DFT results

Calculations on As substituting for Si in Ir2AuSi2 (I4/mmm) (1 in 18) with DFT (LDA) yield an electronic density of states near the Fermi level (within about 0.4 eV) of 0.200 states/eV per atom. With r2SCAN+SOC, we obtain for Ag substituting for Rh (Ag$_{Rh}$) (next to 4 Ni and 8 Rh) in Ni$_2$Rh$_3$ (#139) (1-in-15 replacement) an electronic density of states near the Fermi level (within about 0.4 eV) of 1.572 states/eV per atom.